formula & functional & remark & result \\
\hline
cubic antiperovskite Ca$_3$PN (110) on cubic CdS (110) & r²SCAN+rVV10 with HSE06 band edges & - & valence-band edge of Ca$_3$PN above that of CdS 1.59 eV; conduction-band edge of Ca$_3$PN above that of CdS 1.10 eV \\
F-43m LuNiSb(110) on Fd-3m Si(110) & r²SCAN+rVV10 & - & work of separation 2.21 J m⁻²; minimum atom–atom distance between film and substrate 2.27 Å; interfacial dipole shift -1.19 eV \\
a-Sc$_{0.7}$Si$_{0.3}$O$_{1.65}$/Ge insulator-semiconductor interface & dielectric-dependent PBE0 & a learned potential made the glass; this method failed its lab check & calculated dielectric film band gap (E$_g$) 6.839 eV \\
P21/c Co2Al9(011) on I41/amd CaCrO4(110) & r²SCAN+rVV10 & this method failed a lab check: work of separation & work of separation 1.87 J m⁻² \\
tetragonal CdZnTe$_2$ (100) [zincblende (110)] on cubic K$_2$O (110) & r²SCAN+rVV10 with HSE06 band edges & - & valence-band edge of CdZnTe$_2$ above that of K$_2$O 1.03 eV; conduction-band edge of CdZnTe$_2$ above that of K$_2$O -0.66 eV \\
Ru(0001) on ZnWO4(010) (wolframite structure) & r²SCAN+rVV10 & this method failed a lab check: a work of adhesion's change between two substrates & work of separation 1.43 J m⁻²; work of adhesion (lesser of the work of separation and twice the metal surface energy) 1.43 J m⁻²; equilibrium wetting angle θ$_{eq}$ 124 deg \\
Fm-3m Cs2ZrCl6(110) on Fd-3m La2Hf2O7(110) & r²SCAN+rVV10 & - & work of separation 0.56 J m⁻²; minimum atom–atom distance between film and substrate 3.00 Å; interfacial dipole shift 0.08 eV \\
film of rhombohedral Al$_2$O$_3$ (0001) on cubic AlAs (111)A & r²SCAN+rVV10 & - & work of separation 1.43 J m⁻²; minimum atom–atom distance between film and substrate 1.88 Å; interfacial dipole shift -1.51 eV \\
Fe (110) coating on baddeleyite-structured ZrO$_2$ ($\bar{1}$11) & r²SCAN+rVV10 with HSE06 band edges & - & electron Schottky barrier 1.38 eV \\
ScNiSi on top of O-terminated diamond (110) & r2SCAN & - & interfacial energy γ -2.18 J m⁻² \\
tetragonal SnO (001) on fergusonite PrNbO$_4$ (010) & r²SCAN+rVV10 with HSE06 band edges & 4f levels left out & valence-band edge of SnO above that of PrNbO$_4$ 3.39 eV; conduction-band edge of SnO above that of PrNbO$_4$ -1.61 eV \\
a-Sc$_{0.7}$Zr$_{0.3}$O$_{1.65}$/In$_2$AsP insulator-semiconductor interface & r2SCAN & a learned potential made the glass; this method failed its lab check & mass density of the insulator 4.135 g/cm^3; high-frequency dielectric constant of the insulator 4.194 \\
PtGe on InAlP2(001) & r²SCAN with HSE06 band edges & this method failed a lab check: a barrier's change between two contacts on one III–V crystal; this method failed a lab check: a barrier's change between two nitrides or other such compounds on Si or Ge & electron Schottky barrier 1.33 eV; hole Schottky barrier 0.90 eV \\
film of cubic MgAg (100) on orthorhombic LaYO$_3$ (100) & r²SCAN+rVV10 & - & minimum atom–atom distance between film and substrate 1.97 Å; interfacial dipole shift 1.39 eV \\
film of C49 ZrSi$_2$ (001) on hexagonal CdS (10$\bar{1}$0) & r²SCAN+rVV10 & this method failed a lab check: work of separation & work of separation 0.97 J m⁻² \\
cubic Si (110) on tetragonal CuInS$_2$ (110) & HSE06 & this method missed its lab check & conduction-band edge of Si above that of CuInS$_2$ 0.39 eV \\